DFT results

1. (010) scandium oxyorthosilicate surface in #2: DFT (r2SCAN) ionization potential (IP) 6.71 eV
2. YReB4 in Pbam, (110) surface: DFT (r2SCAN) surface energy γ 2.64 J/m^2
3. (001) W2Tc2O13 surface in #5: r2SCAN+U+rVV10 semilocal ionization energy 8.50 eV, semilocal electron affinity χ = E_vac − EC 5.78 eV
4. Nb3Rh in #123: DFT (r2SCAN) incompressibility 201 GPa
5. Sr6In2NF in #139: DFT (r2SCAN) net magnetic moment μ 0.00 μB per atom
6. KLaTa2O7 in #91: DFT (PBEsol) ρ_calc 7.19 g/cm³, energy above the convex hull of competing phases 50 meV atom⁻¹
7. TlV4Se6S2 in #8: DFT (r2SCAN) incompressibility 27 GPa
8. Ba2CaLaFe4O10 in #47: r2SCAN+U atomic volume 13.2 A^3/atom